Simulation summary

Cd(CH4N2S)2(SCN)2 (bis(thiourea) cadmium thiocyanate) in P-1, triclinic by r²SCAN+rVV10 → field gradient Vzz (Cd) -7.41 ×10²¹ V/m², field gradient's asymmetry (Cd) 0.52
Sc2ZnGa2 in C2/m by DFT (r2SCAN) → electrons per atom (filled shells, Sc 3d) 1.8, band centre from the Fermi level (filled shells, Sc 3d) -1.54 eV, electrons per atom (filled shells, Zn 3d) 9.9, band centre from the Fermi level (filled shells, Zn 3d) -7.62 eV, electrons per atom (filled shells, Ga 4s) 1.2, band centre from the Fermi level (filled shells, Ga 4s) -6.70 eV
MnMoPt6 in P4/mmm, tetragonal by DFT (r2SCAN) → sizes of spin moments (with spin-orbit coupling, Mo) 0.75 μB, sizes of spin moments (with spin-orbit coupling, Mn) 4.21 μB, net spin moment (with spin-orbit coupling) 5.77 μB per formula unit
AuGa4S7 in Pmn21, orthorhombic by r²SCAN+rVV10 → electron density of states mass 4.2 m_e, effective density of conduction states at 300 K 2.1e+20 per cm³, distance to the next conduction band of its spin 0.00 eV, hole mass 1.7 m_e, hole density of states mass 5.3 m_e, effective density of valence states at 300 K 3.1e+20 per cm³
As2Ba2CuO8 in P-1, triclinic by DFT (r2SCAN) → magnetic moment 0.00 μB per atom
HfSc3Zr4 in Pmn21, orthorhombic by DFT (r2SCAN) → bulk modulus 80 GPa
P11Rb in P21/m, monoclinic by r²SCAN+rVV10 → field gradient Vzz (Rb) -3.93 ×10²¹ V/m², field gradient's asymmetry (Rb) 0.61, quadrupole coupling size (Rb) 12.7 MHz, highest NQR line (Rb) 6.73 MHz
Cu2Mg4Sr in P42/mnm, tetragonal by DFT (r2SCAN) → interband ε2 (0.5 eV) 88, interband ε2 (0.75 eV) 66, interband ε2 (1 eV) 45, interband ε2 (1.25 eV) 31, interband ε2 (1.5 eV) 23, interband ε2 (2 eV) 14
H5Rb7Se in Cmcm, orthorhombic by r²SCAN+rVV10 → electron density of states mass 1.9 m_e, effective density of conduction states at 300 K 6.5e+19 per cm³, distance to the next conduction band 0.00 eV, hole mass 2.1 m_e, hole density of states mass 5.5 m_e, effective density of valence states at 300 K 3.2e+20 per cm³
Br6Pb5S2 in C2/m, monoclinic by r²SCAN+rVV10 → energy above hull 14 meV/atom, cohesive energy 3.28 eV/atom, density 6.50 g/cm³, formation energy with spin-orbit coupling -0.830 eV/atom
C32H36Br2N4 in P-1, triclinic by hybrid DFT (HSE06) → calculated band gap 1.53 eV
FeMgY3 in C2/m, monoclinic by DFT (r2SCAN) → volume 27.3 Å³ per atom
Nb14TaV in P4/mmm, tetragonal by DFT (r2SCAN) → sizes of spin moments (with spin-orbit coupling, V) 1.77 μB
Cl6RbRu in Cccm, orthorhombic by r²SCAN+rVV10 → nearest neighbours (Ru–Cl) 2.30 Å, nearest neighbours (Rb–Cl) 3.35 Å
Hf2Ru3Zr in P-3m1, trigonal by DFT (r2SCAN) → wavelength (dip in reflectance) 440 nm, reflectance (dip in reflectance) 46 %
AgAl3La2 in P63/mmc, hexagonal by DFT (r2SCAN) → states at the Fermi level per eV per atom of its element (La 5d) 0.80, states at the Fermi level per eV per atom of its element (La 4f) 0.086, states at the Fermi level per eV per atom of its element (Ag 4d) 0.079, states at the Fermi level per eV per atom of its element (Al 3p) 0.29